Calculated properties

Within LDA, Mg3CoAu2 (space group P4/mmm) is found to have an electronic DOS in a window of about ±0.2 eV centered on the Fermi energy of 0.549 states/eV per atom.